First-principles data

r²SCAN molecular dynamics predicts that one impact of a neutral 15 eV Ar atom on rearranged form of amorphous Si3N4 with F and NH (incident along the normal, on a line that passes 1.77 Å from H 0.7 Å above the top and 1.30 Å from N at the top, slab at 0 K, depths below the host's highest atom, negative above it) (remark: one trajectory, not a mean; a learned potential made the glass) has an instantaneous penetration depth of the projectile at 55.3 fs of -0.20 angstrom, an instantaneous penetration depth of the projectile at 76.3 fs of -0.28 angstrom, an instantaneous penetration depth of the projectile at 118.3 fs of -0.87 angstrom, an instantaneous penetration depth of the projectile at 137.8 fs of -1.32 angstrom, an instantaneous penetration depth of the projectile at 157.3 fs of -1.83 angstrom and an instantaneous penetration depth of the projectile at 196.3 fs of -2.87 angstrom. r²SCAN molecular dynamics gives one impact of a neutral 25 eV Xe atom on pristine Si(100) in the p(2×2) asymmetric-dimer structure (incident perpendicular to a 0 K slab, targeted 0.1 Å from the uppermost Si atom, undeflected path passing 0.10 Å from a top Si atom and 1.82 Å from one 1.4 Å below the top, depths positive below and negative above the uppermost host atom) (remark: the slab is thin for this impact; one trajectory, not a mean) an instantaneous penetration depth of the projectile at 1.3 fs of -4.17 angstrom, an instantaneous penetration depth of the projectile at 11.6 fs of -3.55 angstrom, an instantaneous penetration depth of the projectile at 22.4 fs of -2.90 angstrom, an instantaneous penetration depth of the projectile at 33.4 fs of -2.25 angstrom, an instantaneous penetration depth of the projectile at 45.1 fs of -1.61 angstrom and an instantaneous penetration depth of the projectile at 47.6 fs of -1.48 angstrom.